Simulation summary

the gas-phase reaction Mo((CH3)3CN)2(N(CH3)2)2 → Mo((CH3)3CN)2(N(CH3)2) + N(CH3)2; optB88-vdW//PBE0-D3(BJ) (remark: not checked against measurements); reaction enthalpy at 298 K: 318.3 kJ/mol
Cl atom loss on electron ionization of gaseous Ta(SiCl3)Cl4 leaving a rearranged Ta(SiCl3)Cl3⁺ cation and 2 free electrons; B2GP-PLYP-D3(BJ)//ωB97X-D3(BJ) (remark: not checked against measurements); thermochemical threshold energy at 0 K: 11.00 eV
surface-hydroxylated hexagonal La2O3(0001) with a rearranged, OH-bearing structure, after adsorption of 0.8 × 10¹⁴ HCl molecules/cm², removal of one surface atom as H2O(g), A = 1.20 nm² per surface cell; HSE06//r2SCAN+rVV10 (remark: not checked against measurements; an upper bound); removal energy (at the easiest site found, with any ligands taken from the surface): 1.39 eV
overall reaction MoO2Cl2(g) + 3 H2(g) → Mo(s) + 2 HCl(g) + 2 H2O(g); ωB97M-V with measured sublimation enthalpies (remark: this method missed its lab check); reaction enthalpy at 298 K: -1.22 eV
CsCl-type MgLu, r2SCAN lattice parameters and atomic positions; HSE; ballistic conductance per area (across the (001) plane): 0.623 ×10¹⁵ S/m²; ballistic conductance per area (across the (110) plane): 0.676 ×10¹⁵ S/m²; ballistic conductance per area (across the (111) plane): 0.663 ×10¹⁵ S/m²
GaN(0001), with OH on three in four of the top Ga atoms and H2O on the rest, after adsorbing 7.6 HF per nm², 1.05 nm² cell; r2SCAN+rVV10 (remark: a rebuilt layer, which a real surface needn't reach; the polar slab has an unscreened field; the starting surface has a lower form); mean Bader charge before the modification (surface O bonded to 1 H of the added atoms): -1.27 e; mean Bader charge after the modification (surface O bonded to 1 H of the added atoms): -1.28 e
dissociative ionization of gas-phase GeFCl by electron impact to give GeF⁺ + Cl + 2e⁻; ωB97M-V//ωB97X-D3(BJ) (remark: not checked against measurements); thermochemical threshold energy at 0 K: 11.65 eV
interstitial H in amorphous In-Ga-Zn oxide (In:Ga:Zn = 1:2:1), 171-atom sample no. 3; HSE06 (relaxed in HSE06) + transition-state theory with r2SCAN prefactors (remark: a learned potential made the glass; the activation energy is too high, to judge by measurements); log10 of the defect's diffusivity in cm²/s (charge +1, at 100 °C): -18.2; log10 of the defect's diffusivity in cm²/s (charge +1, at 200 °C): -14.5; log10 of the defect's diffusivity in cm²/s (charge +1, at 300 °C): -12.2; log10 of the defect's diffusivity in cm²/s (charge +1, at 400 °C): -10.5
2H-molybdenum diselenide (space group P6_3/mmc), substitutional H impurity at the Se site, growth conditions chosen to minimise the dopant's formation energy, chemical potentials of -0.71 eV (H) and -1.13 eV (Se) referenced to the elements; r2SCAN+rVV10 with HSE06 band edges (remark: not checked against measurements); formation energy with Fermi level at valence band top (charge +1): 1.75 eV; formation energy with Fermi level at valence band top (charge 0): 2.13 eV; formation energy with Fermi level at valence band top (charge -1): 2.98 eV; formation energy with Fermi level in mid gap: 2.13 eV
bare (110) face of tungsten, hexafluoroacetylacetone (enol) adsorbed, 1.13 nm² surface unit cell, gas-phase pressure of 10 Pa; transition-state theory on optB88-vdW//r2SCAN+rVV10 (remark: not checked against measurements); log10 of the equilibrium fractional coverage by the intact molecule, ignoring reactions (250 °C): 0.0
cubic rocksalt (B1) Ga0.75Sc0.25N with 8.33% boron substitution on the cation sublattice, 0 GPa, Ga32Sc12B4N48 quasirandom supercell, single configuration; r2SCAN+rVV10; effective coordination number of Ga: 4.7; mean bond length of Ga: 2.049 Å; effective coordination number of Sc: 5.8; mean bond length of Sc: 2.214 Å; effective coordination number of B: 3.0; mean bond length of B: 1.486 Å
InGaZnO4 (space group P2/m), As migration by the interstitial mechanism, with its cations ordered, path: the lowest for long-range travel along one line, charge +3; GGA-PBEsol (remark: a rival form or path lies close; not checked against measurements); migration volume (positive if pressure raises the barrier): 0.0 Å³; slope of the migration barrier with tensile biaxial strain in the (001) plane: -139 meV/%; slope of the migration barrier with tensile strain under uniaxial stress along [100]: -62 meV/%